Simulation summary

the gas-phase dissociative ionization e⁻ + Ni(dmae)2 → Ni(dmae) + dmae⁺ (rearranged) + 2 e⁻ (dmae: 2-dimethylaminoethoxo) was studied in ωB97M-V//ωB97X-D3(BJ) (remark: not checked against measurements), where its thermochemical threshold energy at 0 K equals 9.14 eV.
Within optB88-vdW on rev-vdW-DF2 geometries, an ordered monolayer of the thiol C12H26S (R-SH → RS* + ½ H2, R = dodecyl) on bare (100)-oriented ZrN surface (coverage 4.77 molecules nm⁻², 1 per surface cell) (remark: this kind of calculation missed its lab check; such changes were mostly too negative; noisy by about 0.05 eV) is found to have a change in work function on coating of 0.93 eV.
Within r²SCAN molecular dynamics, one impact of a neutral 50 eV Ar atom on hydroxylated monoclinic HfO2 (-111) with terminal and bridging OH densities of 2.3 and 2.3 nm⁻² (incident along the normal, aimed at a point 0.1 Å from the highest Hf atom, on a line that passes 1.78 Å from O 0.7 Å below the top and 0.10 Å from Hf 1.7 Å below the top, slab at 0 K) (remark: not checked against measurements; the pseudopotentials make the closest collision's repulsion too high; one trajectory, not a mean) is found to have an exit angle of the reflected Ar (from the normal) of 9 degrees and a scattering angle of the reflected Ar (from its incident direction) of 171 degrees.
Substitutional Mn on the Ge site at the 90° Shockley partial dislocation in Ge (#227) (Burgers vector 1/6⟨112⟩, line along ⟨110⟩, glide plane (111), core structure: glide set, with the double-period reconstruction, one defect per 16.1 Å of line) was studied in r2SCAN (remark: not checked against measurements), where its transition level above the bulk valence band (0/-1, in the bulk) equals 0.13 eV and its transition level above the bulk valence band (-1/-2, in the bulk) equals 0.29 eV.
Within r²SCAN+rVV10, the reaction Bi(CH3)3(g) → Bi(CH3)2* + CH3* (dissociative adsorption; Bi(CH3)2 goes to the Sb atom and CH3 to the Ga atom) at two bonded surface atoms (bare Ga and bare Sb) on clean GaSb(110) (1.58 nm² cell) (remark: not checked against measurements) is found to have an adsorption energy before reaction (negative if bound) of -0.86 eV and a reaction energy (from the separated reactants to the product) of -1.52 eV.
Within rev-vdW-DF2, CH3CHC adsorbed on Ir(100) is found to have a net Bader charge on the adsorbate of -0.34 e, a work function change on adsorption (one adsorbate per 1.19 nm²) of -0.50 eV and a highest harmonic wavenumber of the adsorbate of 3012 cm-1.
Li on Ga's site next to Ti on Ga's site in beta-Ga2O3 (C2/m) (charge +1, spin 1, on the Ga site with 4 O at a mean 1.84 Å and the Ga site with 6 O at a mean 2.00 Å, about C1 symmetry, nucleus: O with 2 Ga at 1.89 to 2.01 Å and 1 Li at 1.95 Å, 3.06 Å from the atom with the most spin) was studied in DD-PBE0 on HSE06 geometries, where its isotropic ¹⁷O hyperfine coupling a equals -31.9 MHz, its axial ¹⁷O hyperfine coupling b (A∥ = a + 2b) equals -62.1 MHz, its quadrupole coupling eQVzz/h of ¹⁷O equals -12.1 MHz and its net spin on the atom (in its Voronoi cell) equals 0.811 electrons.
Within LAK with a full core hole on r²SCAN geometries, an O atom (neighbours Zn at 1.98 Å (which has 4 O), In at 2.15 Å (6 O), In at 2.40 Å (6 O), In at 2.40 Å (5 O)) in underdense amorphous InGaZnO4 of density 5.53 g/cm³ (non-defective cell, melt-quench realization 6, spectrum broadened by 1 eV, photon energies calibrated using the experimental ZnO peak) (remark: not checked against measurements; a learned potential made the glass) is found to have a peak cross-section of the O K-edge absorption (1st of 3 peaks) of 0.98 Mb, a peak cross-section of the O K-edge absorption (2nd of 3 peaks) of 0.78 Mb and a peak cross-section of the O K-edge absorption (3rd of 3 peaks) of 0.46 Mb.
The H–Mg complex (H_{i}–Mg_{B}) in hexagonal BN (at the measured lattice, charge -1, spin 1/2, about Cs symmetry, nucleus: B with 3 N at 1.48 to 1.51 Å, with the most spin) was studied in HSE06 (remark: this charge is never the stable one; in a test radical the isotropic part was over 25% off the all-electron value), where its principal ¹¹B hyperfine value (smallest in size) equals 51.6 MHz, its principal ¹¹B hyperfine value (middle in size) equals 51.7 MHz, its principal ¹¹B hyperfine value (largest in size) equals 130 MHz and its core-polarization part of the isotropic ¹¹B hyperfine coupling equals -33.4 MHz.
interstitial H near the interface of amorphous Al2O3 on SnO(001) (0.2 Å into the SnO from interface 1, bonded to 1 O at charge +1, bonded to 1 Sn at charge -1) was studied in TASK (remark: one site in one model; shallow levels aren't counted), where its stable charge with the Fermi level at the VBM of SnO equals 1 e and its stable charge with the Fermi level at the CBM of SnO equals -1 e.
the reaction of Si(CH3)3–NHSiH3 (model compound for SiCN) with H3PO4 and the H3O⁺ ion that cleaves the Si–N linkage in water (3 extra explicit H2O, [preassociated etchant] = 1 M, direct route, no adduct) was studied in ωB97M-V/SMD//B3LYP-D4 (remark: this method missed its lab check), where its electronic energy of the reactant complex relative to the separated reactants equals -79.4 kJ/mol, its electronic energy of the transition state relative to the separated reactants (Si-O forms, Si-N breaks and H transfer) equals -50.9 kJ/mol and its electronic energy of the product complex relative to the separated reactants equals -128.5 kJ/mol.
Within r2SCAN, Mn diffusion via vacancies in Mo3Si (#223) (occupying the Mo lattice site, associated with a missing Mo atom) (remark: this method missed its lab check; an upper bound) is found to have an activation energy of diffusion at a fixed vacancy concentration of 2.55 eV.
Within r2SCAN, rutile GeO2 (P42/mnm) with Ce on 6.25% of the Ge sites (2.2×10²¹ cm⁻³) (periodic array of neutral dopants, at the undoped r2SCAN lattice, site symmetry mmm, no spin-orbit coupling) (remark: not checked against measurements; another form is close in energy, and other methods may prefer it) is found to have a computed mean energy of the impurity band in the gap (above the valence band edge) of 2.68 eV, a computed bottom of the impurity band in the gap (above the valence band edge) of 2.68 eV, a computed top of the impurity band in the gap (above the valence band edge) of 2.68 eV, a filling of the impurity band in the gap of 0.0 %, a share on Ce of the impurity band in the gap of 99 % and a share on Ce's neighbors of the impurity band in the gap of 0.0 %.
Mo on Zr's site in PbZrO3 (Pbam) was studied in r²SCAN with HSE06 band edges, where its zero phonon line (hole capture at charge +1) equals 2.23 eV, its relaxation energy (hole capture at charge +1) equals 0.90 eV, its mean phonon energy (hole capture at charge +1) equals 73 meV, its classical barrier to nonradiative capture (hole capture at charge +1) equals 0.50 eV and its emission width at 300 K (hole capture at charge +1) equals 0.64 eV.
Within r2SCAN, selenium-doped R3m InGaZnO4 with a dopant concentration of 1.4×10²¹ cm⁻³ (11.1% of the gallium sites) (Ga/Zn layer-ordered crystal, charge-neutral dopants repeated periodically, cell at the pristine-host r2SCAN lattice, dopant site symmetry m (Cs)) (remark: not checked against measurements; another form is close in energy, and other methods may prefer it) is found to have a magnetic moment per dopant of 1 μB, a mean linear lattice strain if the cell were freed of 0.388 %, a lattice strain along c if the cell were freed of -0.178 %, a lattice strain perpendicular to c if the cell were freed of 0.671 %, a linear lattice strain per dopant density of 2.85 Å³ and a computed change in the band gap from the dopants' lattice strain alone of -0.031 eV.
Interstitial C paired with Mo substituting for Ru in Ru (#194) (96-site supercell, pair separation 4.53 Å, 1 common host neighbor, C coordinated by 6 Ru) was studied in r2SCAN, where its shortest C-Ru distance equals 1.99 Å.
Within BEEF-vdW on rescaled rev-vdW-DF2 geometries, the Si/Ti-terminated (131) surface of C54-structured TiSi2 containing one Br-on-Si point defect at a depth of 2.8 Å (crystal axes a, b, c in order of increasing length) (remark: the same calculation in rev-vdW-DF2 missed its lab check on pure metals) is found to have a substitution energy (Br taken from gaseous HBr minus ½ H2, Si returned to solid Si) of 2.24 eV and a segregation energy (from the like site 4.6 Å deep, negative if this site is favored) of 0.10 eV.
Ca on Y's site next to Ge on Y's site in cubic Y2O3 (Ia-3) (charge +1, spin 1/2, on the Y site with 6 O at a mean 2.28 Å and the Y site with 6 O at a mean 2.28 Å, about C1 symmetry, nucleus: Y with 6 O at 2.19 to 2.43 Å, 2.29 Å from the atom with the most spin) was studied in PBEsol on HSE06 geometries (remark: the isotropic part lacks core polarization), where its isotropic ⁸⁹Y hyperfine coupling a equals 5.27 MHz and its axial ⁸⁹Y hyperfine coupling b (A∥ = a + 2b) equals 0.09 MHz.
An O atom (bonded to 4 In; 3.76 Å from the defect) at interstitial H (charge +1; as a hydroxyl; nearest metals Zn at 2.5 Å, In at 2.6 Å, In at 2.7 Å, In at 2.9 Å and In at 3.1 Å) in amorphous In-Zn oxide (In:Zn = 5:1) was studied in LAK on r²SCAN geometries (remark: such values missed their lab check; a learned potential made the glass), where its quadrupole coupling C_Q of ¹⁷O equals -2.01 MHz.
Within LAK on r²SCAN geometries, a Ga atom (bonded to 4 O at 1.78 to 1.86 Å) in In-Ga-Zn oxide (amorphous, 1:4:1 metal atomic ratio) (pristine structure from quench run 7) (remark: such values missed their lab check; a learned potential made the glass) is found to have a quadrupole coupling C_Q of ⁷¹Ga of 20.7 MHz.
Mg diffusion along the Σ11 (113)[1-10] symmetric tilt grain boundary in fcc Al was studied in RPBE (remark: the same calculation in r2SCAN missed its lab check), where its energy of the substitutional Mg above the most stable state of Mg there equals 0.00 eV and its energy of the pair of substitutional Mg and a vacancy on Al sites above the most stable state of Mg there equals 0.43 eV.
The F–Mn complex (F_{i}–Mn_{Ga}) in GaN (charge 0, spin 3/2, about Cs symmetry, nucleus: Ga with 4 N at 1.95 to 2.05 Å and 1 F at 2.04 Å, 3.15 Å from the atom with the most spin, mean of 2 alike) was studied in PBEsol on HSE06 geometries (remark: the isotropic part lacks core polarization), where its isotropic ⁶⁹Ga hyperfine coupling a equals 13.9 MHz and its axial ⁶⁹Ga hyperfine coupling b (A∥ = a + 2b) equals 1.74 MHz.
wurtzite ZnO with Na on 8.33% of the cation sites and compensating vacancies on 4.17% of the O sites (stress-free, one quasi-random Zn44Na4O46 cell, single domain) was studied in HSE06 (remark: not checked against measurements), where its piezoelectric constant e33 equals 1.03 C/m², its piezoelectric constant e31 equals -0.48 C/m², its piezoelectric constant e15 equals -0.39 C/m² and its piezoelectric constant e31,f of a clamped film equals -0.96 C/m².
Within r2SCAN, the vacancy–Mg complex (VP–MgIn) in InP (defect charge of 0) (remark: such values missed their lab check, which had only other elements; one k-point can split like atoms by about 0.3 eV) is found to have an initial-state In 3d binding-energy shift from the perfect crystal (mean over 2 atoms 2.9 Å from the defect's centre) of 0.45 eV, an initial-state P 2p binding-energy shift from the perfect crystal (one atom 3.1 Å from the defect's centre, the lower in value of 2 sorts there) of -0.44 eV, an initial-state P 2p binding-energy shift from the perfect crystal (mean over 2 atoms 3.1 Å from the defect's centre, the higher in value of 2 sorts there) of -0.38 eV, an initial-state In 3d binding-energy shift from the perfect crystal (one atom 3.6 Å from the defect's centre) of 0.74 eV, an initial-state P 2p binding-energy shift from the perfect crystal (mean over 2 atoms 4.2 Å from the defect's centre) of 0.09 eV and an initial-state P 2p binding-energy shift from the perfect crystal (mean over 2 atoms 4.3 Å from the defect's centre) of -0.08 eV.
ZnSe (F-43m) with P on 6.25% of the Se sites (1.4×10²¹ cm⁻³) (periodic array of neutral dopants, at the undoped r2SCAN lattice, no spin-orbit coupling) was studied in HSE06 on r²SCAN geometries (remark: this method missed its lab check), where its computed change in the band gap (undoped host with as many holes in jellium) equals 0.000 eV, its rise of the absorption edge (undoped host with as many holes in jellium) equals 0.448 eV, its optical effective mass (undoped host with as many holes in jellium) equals 0.691 m_e and its unscreened plasma energy (undoped host with as many holes in jellium) equals 1.66 eV.
Within r²SCAN on r²SCAN+rVV10 geometries, a C atom (in C4H12NO3Si; bonded to 2 H, N and C) of the adsorbed product of the step O-SiH2(NEt2)* + O3 → O-SiH2(NEtCHMe-OOOH)* (earlier: SiH2(NEt2)2 binds at O-H and loses NEt2 as HNEt2) on α-cristobalite SiO2(101) surface with 4.9 single silanol groups per nm² (areal coverage of 0.61 per square nanometer) (remark: the product may have lower forms) is found to have a Bader charge of C (ground state) of 0.35 e, a Bader charge of C (with the core hole, counting its charge) of -0.74 e and an adsorbate's gain of Bader electrons with the core hole (which overstates the charge transfer) of 0.06.
H adsorbed on clean cubic TaN(100), coverage 15.6 nm⁻² (periodic surface cell, 0.77 nm² in area) was studied in r²SCAN+rVV10 (remark: a rebuilt layer, which a real surface needn't reach; from a provisional projection; r2SCAN+rVV10's magnetism here may be an artefact; the slab may be too thin; the starting surface has a lower form), where its mean ICOHP of the intact back bonds to N before the modification (surface Ta bonded to 3 H of the added atoms) equals -3.91 eV and its mean ICOHP of the intact back bonds to N after the modification (surface Ta bonded to 3 H of the added atoms) equals -2.83 eV.
t-HfO2:Y (P42/nmc) with 6.25% Y on the cation sublattice and 1.56% charge-compensating V_O on the O sublattice (polar-phase (001) in-plane lattice, ε_∥ = -3%, this phase in its lowest-energy epitaxial orientation, single quasirandom Hf30Y2O63 supercell) was studied in LDA (remark: the same calculation in r2SCAN+rVV10 missed its lab check), where its energy relative to the polar Pca21 film equals -3.1 meV per formula unit.
a single tungsten adatom on Cu(111) whose surface layer is a quarter Al was studied in r²SCAN+rVV10 (remark: not checked against measurements; functionals disagree on its spin; the added element's arrangement is assumed), where its hopping diffusion barrier in the easiest direction equals 0.225 eV and its barrier for exchange with a surface atom equals 0.739 eV.
C on N's site next to a vacancy of N in β-Si3N4 (P63/m) (on the N site with 3 Si neighbours at a mean 1.73 Å and the N site with 3 Si neighbours at a mean 1.74 Å, net spin 1 μB at charge -1 and 0 μB at charge -2, in a metastable form at charge -2) was studied in r2SCAN (remark: the pair isn't bound at some charges; such values missed their lab check), where its relaxation energy (charge -1, from the geometry of charge -2) equals 1.07 eV, its Huang Rhys factor (charge -1, from the geometry of charge -2) equals 26, its effective phonon energy (charge -1, along the -1/-2 configuration coordinate) equals 35 meV, its relaxation energy (charge -2, from the geometry of charge -1) equals 1.06 eV, its Huang Rhys factor (charge -2, from the geometry of charge -1) equals 23 and its effective phonon energy (charge -2, along the -1/-2 configuration coordinate) equals 40 meV.
Within HISS, the oxygen vacancy with an added fluorine atom near the interface of monoclinic HfO2(001) deposited on amorphous SiO2 (at a depth of 0.7 Å in monoclinic HfO2 from interface 1) (remark: one site in one model; not checked against measurements) is found to have a binding energy (positive if bound) relative to a free F atom (charge +1 before and after) of 6.98 eV, a binding energy (positive if bound) relative to a free F atom (Fermi level at the VBM of monoclinic HfO2) of 2.51 eV and a binding energy (positive if bound) relative to a free F atom (Fermi level at mid-gap of monoclinic HfO2) of 5.77 eV.
An O atom (bonded to 3 Ga at 1.85 to 1.90 Å) (the highest in coupling of 3 such) in amorphous In-Ga oxide (In:Ga = 1:5) (defect-free, quenched sample 7) was studied in LAK on r²SCAN geometries (remark: such values missed their lab check; a learned potential made the glass), where its quadrupole coupling C_Q of ¹⁷O equals 5.81 MHz.